Calculated properties

Crystal & Space group & expt. & Method & ε_∞ (r2SCAN) \\
\hline
indium(III) sulfide & R3̄c, #167 & In2S3 (I41/amd): electronic permittivity = 6.5 & r²SCAN & 7.80 \\